Computed values

Calculations on the reaction MoCp(CO)2* → Mo(CO)2* + (Cp)* on Mo(110) precovered with 11.4 O per nm² (simulation cell of 1.75 nm² in the surface plane) with optB88-vdW//rev-vdW-DF2 (remark: the same calculation in rev-vdW-DF2 missed its lab check on clean surfaces' barriers; the layer has a lower arrangement that the search missed; the barrier may be far too high, as the path may not begin at the reactant's lowest pose; the clean surface's cell may differ in width) yield an energy of the transition state less that on the clean surface, both relative to the gas of 3.66 eV.
With optB88-vdW//rev-vdW-DF2, we obtain for the reaction Ir(C2H4)2(acac)* → Ir(C2H4)(acac)* + C2H4* on Ir(211) precovered with 4.4 Al per nm² (1.82 nm² cell, acac: acetylacetonate) (remark: the same calculation in rev-vdW-DF2 missed its lab check on clean surfaces' barriers; DFT didn't follow the whole path; the clean surface's value is doubtful; it binds differently on the clean surface) an energy of the transition state less that on the clean surface, both relative to the gas of -0.03 eV.
With RPBE//rev-vdW-DF2, we obtain for the reaction SiH3Cl* → SiH2Cl* + H* on Si-terminated tetragonal MoSi2(112) precovered with 12.1 O per nm² (1.24 nm² cell) (remark: the layer has a lower arrangement that the search missed; the surface itself rearranges; may include a further rebuilding of the surface; it binds differently on the clean surface) an energy of the transition state less that on the clean surface, both relative to the gas of 1.02 eV.
Calculations on the reaction HCOOH* → HCO* + OH* on Ru(10-15) precovered with 0.6 cymene per nm² (1.69 nm² cell, cymene: p-cymene) with RPBE//rev-vdW-DF2 (remark: the search may have missed a lower arrangement of the layer; the clean surface's value is doubtful; the clean surface's cell may differ in width) yield an energy of the transition state less that on the clean surface, both relative to the gas of 0.20 eV.
With rev-vdW-DF2, we obtain for the reaction Al(C2H5)3* → Al(C2H5)2* + C2H5* on Al-terminated θ-CuAl2(001) precovered with 8.2 Cl per nm² (1.46 nm² cell) (remark: this method missed its lab check on clean surfaces' barriers; the surface itself rearranges; it binds differently on the clean surface) an energy of the transition state less that on the clean surface, both relative to the gas of 0.90 eV.
With optB88-vdW//rev-vdW-DF2, we obtain for the reaction RhCl(CO)2* + B* → Rh(CO)2* + BCl* on Rh(111) precovered with 23.8 B per nm² (1.01 nm² cell) (remark: the same calculation in rev-vdW-DF2 missed its lab check on clean surfaces' barriers; the layer has a lower arrangement that the search missed; the barrier may be too high, as the path starts above the reactants' lowest state; the surface itself rearranges; the layer rearranges into a lower form than its reference) an energy of the transition state less that on the clean surface, both relative to the gas of 0.41 eV.
Calculations on the reaction TiCpCl* → TiCl* + (Cp)* on Si-terminated C54-TiSi2(111) precovered with 8.8 Si per nm² (simulation cell of 1.36 nm² in the surface plane) with RPBE//rev-vdW-DF2 (remark: the saddle is mainly another motion than the bond's breaking; the clean surface's value is doubtful) yield an energy of the transition state less that on the clean surface, both relative to the gas of -0.06 eV.
With RPBE//rev-vdW-DF2, we obtain for the dissociation of SiH3N(CH3)2* into SiH2N(CH3)2* and H* on the Si-terminated CoSi2(111) surface precovered with 16.1 Si atoms/nm² (simulation cell of 1.12 nm² in the surface plane) (remark: the clean surface was searched harder than the layer; the clean surface's value is doubtful; it binds differently on the clean surface) an energy of the transition state less that on the clean surface, both relative to the gas of 0.28 eV.
Calculations on the reaction Ni(acac)2* → Ni(CH3C(O)CC(CH3)O)(acac)* + H* on Al/Ni-terminated NiAl(110) precovered with 7.3 CH3 per nm² (1.64 nm² cell, acac: acetylacetonate) with RPBE//rev-vdW-DF2 (remark: it binds differently on the clean surface) yield an energy of the transition state less that on the clean surface, both relative to the gas of 2.12 eV.
With rev-vdW-DF2, we obtain for the reaction Co(tmeda)Cl2* + Si* → Co(tmeda)Cl* + SiCl* on Co/Si-terminated CoSi(100) precovered with 14.1 Si per nm² (1.56 nm² cell, tmeda: tetramethylethylenediamine) (remark: this method missed its lab check on clean surfaces' barriers; the surface itself rearranges; the clean surface was searched harder than the layer; it binds differently on the clean surface; the clean surface's cell may differ in width) an energy of the transition state less that on the clean surface, both relative to the gas of 1.97 eV.
With optB88-vdW//rev-vdW-DF2, we obtain for the reaction Al(CH3)2Cl* → Al(CH3)2* + Cl* on Al-terminated γ-TiAl(110) precovered with 8.8 Cl per nm² (simulation cell of 1.37 nm² in the surface plane) (remark: the same calculation in rev-vdW-DF2 missed its lab check on clean surfaces' barriers; the barrier may be far too high, as the path may not begin at the reactant's lowest pose; the surface itself rearranges; counts from the reactant's rearranged layer; the search may have missed a lower arrangement of the layer; may include a further rebuilding of the surface; the layer is metastable; getting through the layer probably has a higher barrier; it binds differently on the clean surface) an energy of the transition state less that on the clean surface, both relative to the gas of 1.99 eV.
With RPBE//rev-vdW-DF2, we obtain for the reaction Si2H6* → 2 SiH3* on Si-terminated NiSi2(111) precovered with 3.3 acac per nm² (1.54 nm² cell, acac: acetylacetonate) (remark: the clean surface's cell may differ in width) an energy of the transition state less that on the clean surface, both relative to the gas of 1.18 eV.